First-principles data

| compound | symmetry | functional | remark | enthalpy of mixing ΔH_mix from the P-43m end members MnCo3Se4 and MnZn3Se4 [meV atom⁻¹] | Poisson's ratio from the Hill-averaged bulk and shear moduli | polycrystalline longitudinal sound velocity [km s⁻¹] | speed of sound (shear waves, polycrystal) [km s⁻¹] | Θ_D (elastic) [K] |
|---|---|---|---|---|---|---|---|---|
| manganese zinc cobalt selenide (MnZn2CoSe4) | #111 | GGA-PBEsol | doubtful | 57.42 | 0.243 | 3.209 | 1.870 | 223.1 |